Simulation summary

Q: What does DFT (r2SCAN) give for a (11-20)-oriented surface of Sn2AsTe (R-3m, no. 166) (t_film = 4.2 Å)?
A: The E_vac − E_F is 4.74 eV.

Q: What does rev-vdW-DF2 give for a (10-10)-oriented surface of Mg2RhSi (P6_3/mmc, no. 194) (t_film = 10.8 Å)?
A: The E_vac − E_F is 3.68 eV.

Task: estimate the HSE03 result for a thin film exposing the (010) face of CaMg5Sn6 (approximately 14 Å in thickness, {110}-oriented in the parent tetragonal frame, lithium in place of the outermost magnesium) (remark: doubtful).
Answer: E_vac − E_F 3.67 eV

Q: What does WC give for a (11-20)-oriented surface of Co3Al4 (R3m, no. 160) (t_film = 5.4 Å)?
A: The E_vac − E_F is 4.05 eV.

Q: What does DFT (r2SCAN) give for a (110)-oriented surface of TiMnRhCo (F-43m, no. 216) (t_film = 6.3 Å) (remark: doubtful)?
A: The E_vac − E_F is 4.48 eV.

Task: estimate the DFT-PBEsol result for a thin film exposing the (110) face of V2MoPd (ca. 11 Å thick, outermost palladium exchanged for nickel).
Answer: E_vac − E_F 4.61 eV

Task: estimate the DFT-PBEsol result for a (001)-oriented surface of Ca6Pt5Au (Immm, no. 71) (t_film = 7.3 Å).
Answer: E_vac − E_F 3.21 eV

Task: estimate the hybrid DFT (HSE06) result for a Zn-for-Ag substitution in a sheet of Ag2TcBr6 (1/8 substitution) (remark: doubtful: the cells may differ in a second way, such as a distortion that only some of them made, so their differences needn't come from the stated change).
Answer: E_vac − E_F 6.41 eV